Task: estimate the one-shot HSE06 on r²SCAN+rVV10 orbitals and geometries result for an unsupported (100) nanosheet comprising 6 cationic layers of orthorhombic Pca21-ZrO2 (unpassivated film, in-plane lattice biaxially strained by -1.5%, c is the polar axis) (remark: not checked against measurements; the k-mesh can miss a band edge).
Answer: Eea relative to the bulk conduction-band edge (mean of both sides) 3.04 eV

Q: What does r²SCAN+rVV10 give for an isolated slab with 5 metal-atom layers built from bulk P21/c HfO2 in the (-111) orientation (surface substitution 3 O → 2 N, coverage 1 per 44 Å² on each side) (remark: not checked against measurements; the k-mesh can miss a band edge)?
A: The Eea relative to the bulk conduction-band edge (mean of both sides) is 2.37 eV.

Task: estimate the HSE06 on r²SCAN+rVV10 geometries result for an unsupported (110) nanosheet comprising 8 cationic layers of orthorhombic Pca21-Hf0.5Zr0.5O2 (c-axis polarization, plane-by-plane Hf/Zr alternation, top and bottom each with 1 NH in place of O per 37 Å² cell) (remark: not checked against measurements; sensitive to the arrangement of H; the k-mesh can miss a band edge).
Answer: Eea relative to the bulk conduction-band edge (mean of both sides) 0.98 eV